Simulation summary

Calculations on Ga substituting for Cd in CdSnZn2Te4 (I-4) (1 in 4) with HSE06 (remark: doubtful) yield a substitution energy of 1.20 eV. With SOGGA11, we obtain for a Zn$_{\mathrm{Al}}$ center (site 4 of 4) in Mo$_{3}$Al$_{8}$ (C2/m) (1 in every 24 substituted) (remark: doubtful: it includes the strain energy of another functional's geometry) a substitution energy of 0.81 eV. Calculations on a Cd$_{\mathrm{In}}$ center (site 2 of 3) in Ag$_{2}$In$_{5}$ (I4/mmm) (1 in every 25 substituted) with HSE06 yield a substitution energy of 0.00 eV. With MACE-MPA-0 (machine-learned potential), we obtain for a Zn$_{\mathrm{Sn}}$ center in rutile SnO$_{2}$ (1 in every 8 substituted) a substitution energy of 4.09 eV. Calculations on a Zn$_{\mathrm{Mg}}$ center (10-fold site) in BaMg$_{9}$Al$_{3}$ (C2/m) (1 in every 36 substituted) with r2SCAN yield a substitution energy of -0.23 eV. Calculations on an Al$_{\mathrm{Pt}}$ center in Ti$_{3}$Rh$_{2}$Pt$_{2}$ (C2/m) (1 in every 8 substituted) with MACE-MPA-0 (machine-learned potential) yield a substitution energy of 0.36 eV. Calculations on a W$_{\mathrm{Nb}}$ center (site 1 of 4) in Ta$_{2}$Nb$_{7}$ (C2/m) (1 in every 28 substituted) with PBEsol yield a substitution energy of -0.09 eV. Calculations on a Ni$_{\mathrm{Pt}}$ center (site 3 of 4) in HfPt$_{9}$Zn$_{2}$ (P4/mmm) (1 in every 18 substituted) with PBEsol yield a substitution energy of 0.28 eV. Calculations on an Y$_{\mathrm{Sr}}$ center in Sr$_{2}$OsO$_{6}$ (P$\bar{3}$) (1 in every 6 substituted) with MACE-MPA-0+D3(BJ) (machine-learned potential) yield a substitution energy of -1.74 eV. With r2SCAN, we obtain for I substituting for Se (site 2 of 3) in Cd2Zn4S3Se3 (Pm) (1 in 6) a substitution energy of 1.94 eV. With SevenNet-l3i5 (machine-learned potential), we obtain for a Pt$_{\mathrm{Rh}}$ center (next to 3 Ge and 8 Zn) in Rh$_{2}$Zn$_{4}$GeSi (P$\bar{6}$m2) (1 in every 8 substituted) a substitution energy of -0.02 eV. Calculations on a Cl$_{\mathrm{S}}$ center (3-fold site) in marrite (AgPbAsS$_{3}$) (1 in every 12 substituted) with HSE06 (remark: doubtful: it includes the strain energy of another functional's geometry) yield a substitution energy of -0.10 eV.